Computed values

Crystal & Symmetry & Method & Result \\
\hline
triclinic GaPOSe3 & P1 & MACE-MPA-0 (machine-learned potential) & V/N 25 Å^3/atom \\
hexagonal PdBa & P6_3/mmc & MACE-MPA-0 (machine-learned potential) & V/N 33 Å^3/atom \\
tetragonal Ir2Hf2Ca & I4/mmm & DFT-PBEsol & electronic DOS in a window of about ±0.2 eV centered on the Fermi energy 0.640 states/eV per atom; Voigt–Reuss–Hill shear modulus 35.63 GPa; polycrystalline Young's modulus (Hill) 98.07 GPa; stiffness matrix element C11 162.9 GPa; stiffness matrix element C12 119.9 GPa; stiffness matrix element C13 103.6 GPa \\
NbMoSi4 & P4/mmm & DFT-PBEsol & product of resistivity and electron mean free path in the ab plane 17.03 10⁻¹⁶ Ω m²; ρ_0λ along c 51.64 10⁻¹⁶ Ω m²; ν_H 0.184; isotropic aggregate V_P 8.295 km s⁻¹; polycrystalline shear wave velocity 5.161 km s⁻¹; Debye temperature from elastic constants 705.3 K \\